First-principles data

hexagonal Co5Mo in P-62m by DFT-r2SCAN (remark: doubtful) => minimum optical phonon frequency ω_min at the Γ point (imaginary modes negative) 140.9 cm⁻¹
monoclinic SnMgPb2Se4 in P2/m by DFT-r2SCAN => minimum optical phonon frequency ω_min at the Γ point (imaginary modes negative) 33.27 cm⁻¹
monoclinic AlCdCuS3 in Cm, -1% (001) biaxial strain by DFT-r2SCAN => minimum optical phonon frequency ω_min at the Γ point (imaginary modes negative) 58.47 cm⁻¹
trigonal Zn3HgCd2S6 in P3m1, biaxially strained by +2% in the (10-10) plane, cell otherwise fixed by DFT-PBEsol => minimum optical phonon frequency ω_min at the Γ point (imaginary modes negative) 25.52 cm⁻¹
In2PAs in I-42d by DFT (LDA) => minimum optical phonon frequency ω_min at the Γ point (imaginary modes negative) 55.56 cm⁻¹
tetragonal MgSrSb in I4/mmm, pressurized to 8 GPa by PBEsol+D3 => minimum optical phonon frequency ω_min at the Γ point (imaginary modes negative) 70.09 cm⁻¹
ε-FeSi-type nickel monosilicide by DFT-HSE06 => minimum optical phonon frequency ω_min at the Γ point (imaginary modes negative) 107.5 cm⁻¹
BeMg3Se2Te2 in Pmm2 by DFT-r2SCAN => minimum optical phonon frequency ω_min at the Γ point (imaginary modes negative) 43.54 cm⁻¹